First-principles data

formula  symmetry  case  method  remark  result
conversion of H₂O₂ and GeF(OH)₂(GeH₃) to H₂O and GeF(OH)₂(OGeH₃) in an aqueous medium  -  undissociated molecules at 1 mol/L in pure water, no explicit solvent  r2SCAN-D4/SMD//B3LYP-D4  checked against only a few measurements  change in Gibbs energy on reaction at 25 °C -348.1 kJ mol⁻¹
dissociative ionization of gaseous Fe(O₂CH)₂ to Fe(O₂CH)⁺ + O₂CH + 2e⁻ by electron impact  -  -  CCSD(T)//ωB97X-D3(BJ)  not checked against measurements  thermochemical reaction threshold ΔE(0 K) 12.59 eV
CdSe  P6₃mc  wurtzite structure, in shear on (0001) along [2-1-10], other stresses relaxed  r2SCAN meta-GGA  -  shortest Cd–Se bond length at peak stress among bonds present in the unstrained crystal 2.64 Å; d_max(Cd–Se) at peak stress over pairs that are neighbors at zero strain 2.70 Å
2×1-reconstructed Si(100) slab with both atoms of every dimer singly Cl-terminated  -  F atom (in F2S, which has no bond to the surface; bonded to S; one of 2 alike) of reacted SF4 (split into F2S (with no bond to the surface) and 2 × F (on Si)), coverage 0.85 per nm²  r2SCAN ΔSCF on r2SCAN+rVV10 geometries  not checked against measurements; other products may be lower; less sure, as electrons probably drifted into a level that the hole pulls down  E_B(F 1s) minus mean E_B of the 4 F bonded to S in gaseous SF₄ -1.94 eV; screening-induced part of the F 1s core-level shift relative to the average of 4 F atoms bonded to S in free SF₄ molecules -1.71 eV
intermediate of the gas-phase ligand exchange Ru(CH2CHCH2)2(cod) + BH3 → RuH(CH2CHCH2)(cod) + BH2CH2CHCH2  -  singlet, with both the old and the new bonds; cod: 1,5-cyclooctadiene  ωB97X-D3(BJ)  -  Ru–C distance (bond broken in the reaction) 2.31 Å; Ru-C Mayer bond order (bond broken by the reaction) 0.90; B–H distance (bond broken in the reaction) 1.35 Å; B-H Mayer bond order (bond broken by the reaction) 0.46; Ru-H bond distance (bond that forms during the reaction) 1.69 Å; Mayer bond order of the new Ru–H bond made by the reaction 0.44
cubic Y2O3  Ia-3  vanadium (V, which isn't a vacancy) on Y's site, charge -1, spin 3/2, on the Y site with 6 O at a mean 2.28 Å, about S6 symmetry, nucleus: V with 6 O at 2.27 Å, part of the defect and with the most spin  HSE06 hybrid DFT  transition-metal guests' couplings missed their lab check; the orbital term is left out, and may be large  isotropic ⁵¹V hyperfine coupling constant -128 MHz; ⁵¹V anisotropic hyperfine coupling constant b (A_∥ = A_iso + 2b) 6.63 MHz
planar-constrained hexagonal h-GaN with 8.33% of the cations replaced by Be and 8.33% by Si  -  stress-free, one quasi-random Ga40Be4Si4N48 cell  r2SCAN+rVV10  not checked against measurements  ΔE relative to wurtzite 458.7 meV per formula unit
Si(OH)₃-SnH₃ + CH3C(O)OOH reaction in water (Si-Sn bond oxidation, cluster model of SiGeSn)  -  3 further explicit waters, etchant at 1 mol/L, a second alternative to the lowest path found, multistep oxidation  r2SCAN-D4/SMD//B3LYP-D4  this method missed its lab check  free energy of activation ΔG_act (25 °C, max. rise from reactants or any prior minimum) 64.6 kJ mol⁻¹